Task: estimate the r2SCAN result for DySm5N6 (space group No. 12).
Answer: mean atomic volume 15.9 A^3/atom

Q: What does r2SCAN give for CoMg3Sc3 (space group No. 227)?
A: The mean atomic volume is 21.7 A^3/atom.

Q: What does r2SCAN give for Y4N3F (space group No. 65)?
A: The mean atomic volume is 14.7 A^3/atom.

Q: What does r2SCAN give for PdSb2O4 (space group No. 130)?
A: The mean atomic volume is 15.6 A^3/atom.